DFT results

icosahedral boron arsenide (B₆As) was studied in DFT-r2SCAN, where its root-mean-square displacement of B along one axis at 0 K equals 0.050 Å and its root-mean-square displacement of As along one axis at 0 K equals 0.032 Å.
C₆H₆Li₂O₆ in C2/m was studied in r2SCAN+rVV10, where its root-mean-square displacement of Li along one axis at 0 K equals 0.086 Å, its root-mean-square displacement of H along one axis at 0 K equals 0.143 Å, its root-mean-square displacement of C along one axis at 0 K equals 0.059 Å and its root-mean-square displacement of O along one axis at 0 K equals 0.070 Å.
Within DFT-r2SCAN, Cs₂Cd(SeO₃)₂ in R3̄m is found to have a root-mean-square displacement of Cs along one axis at 0 K of 0.045 Å, a root-mean-square displacement of Cd along one axis at 0 K of 0.040 Å, a root-mean-square displacement of Se along one axis at 0 K of 0.042 Å and a root-mean-square displacement of O along one axis at 0 K of 0.067 Å.
Within DFT-r2SCAN, ThOs4As12 in Im-3 is found to have a root-mean-square displacement of Th along one axis at 0 K of 0.038 Å, a root-mean-square displacement of Os along one axis at 0 K of 0.025 Å and a root-mean-square displacement of As along one axis at 0 K of 0.035 Å.